First-principles data

- pristine α-Al$_{2}$O$_{3}$(0001), F atom (bonded to C, and to Al of the surface) of intact adsorbed CF3COOH, 0.73 nm⁻² coverage: r2SCAN ΔSCF on r2SCAN+rVV10 geometries (remark: its lab check passed, but had no case like this; at best metastable, as a reacted form is lower; a bond of the surface opens) F 1s BE (vs. E$_{vac}$ of the adsorbate-free surface, one-point calibration to experiment) 693.29 eV
- Ir1 Sn4 (I4$_{1}$/acd), geometry optimized at the r²SCAN level: LAK + Boltzmann transport with a constant mean free path (remark: the same calculation in r2SCAN missed its lab check) Hall carrier concentration n$_{H}$ at 295 K (from the magnitude of the mean R$_{H}$) 1.43 ×10²² cm⁻³, carrier Hall mobility normalised to a mean free path of 1 nm at 295 K 1.88 cm²/(V s)
- free pair of neutral titanium and osmium atoms, lowest-energy electronic solution found, vs. two non-interacting atoms: scalar-relativistic CCSD(T) (remark: not checked against measurements) energy relative to the separated atoms at R = 0.4 Å 4279.7 eV, energy relative to the separated atoms at R = 0.45 Å 2993.3 eV, energy relative to the separated atoms at R = 0.5 Å 2149.4 eV, energy relative to the separated atoms at R = 0.6 Å 1177.8 eV, energy relative to the separated atoms at R = 0.7 Å 664.0 eV, energy relative to the separated atoms at R = 0.8 Å 376.0 eV
- pristine C54-TiSi$_{2}$(001), reaction SiMe3(NMe2) → SiMe3* + NMe2* (with further changes of bonds; SiMe3(NMe2) = (dimethylamino)trimethylsilane), lateral cell area: 1.57 nm²: r2SCAN+rVV10 (remark: the slab has a lower form) Bader charge of the reacting Ti atom at the transition state 1.41 e, Bader charge of the reacting Si atom at the transition state 2.44 e, Bader charge of the reacting N atom at the transition state -1.39 e
- HI adsorbed on the Mo(110) surface precovered with 8.9 × 10^14 Cl atoms/cm², simulation cell of 1.12 nm² in the surface plane: rev-vdW-DF2 net Bader charge of the adsorbate 0.00 e, ΔΦ$_{ads}$ 0.09 eV, highest harmonic vibrational frequency of the adsorbate 2161 1/cm
- the gas-phase dissociative electron attachment e⁻ + MoCl2(PMe3) → MoCl(PMe3)⁻ + Cl: PBE0-D3(BJ)//ωB97X-D3(BJ) (remark: not checked against measurements) reaction threshold energy from thermochemistry at 0 K 3.79 eV
- silicon carbodiimide nitride (Si$_{2}$CN$_{4}$) (Aea2), hydrogen replacing nitrogen (HN), Wyckoff 8b site, 1-fold coordinated by C, mean neighbour distance 1.21 Å: hybrid DFT (HSE06) (remark: the carriers may be the host's own; a charge may not be stable; the host's gap may be too narrow) charge-state transition level (0/2-) referenced to the VBM 4.64 eV, charge-state transition level (0/2-) under the CBM 1.17 eV
- free-standing (0001) film of 8 cation layers cut from layered hexagonal (P63/mmc) AlN, bare slab, Miller indices for a 3.3 × 3.3 × 4.1 Å cell: r2SCAN+rVV10 (remark: not checked against measurements) surface formation energy (mean of both faces) 1.2 J/m², ΔE vs. bulk WZ (P63mc) 383.9 meV per cation, energy of the crystal that it was cut from relative to the bulk wurtzite (P63mc) phase 211.8 meV per cation, magnitude of the vacuum-level offset between the two faces 0.00 eV